DFT results

* wurtzite SiC: r²SCAN+D4 (remark: doubtful: it includes the strain energy of another functional's geometry) structural energy difference relative to the P3m1 form 4.20 meV per atom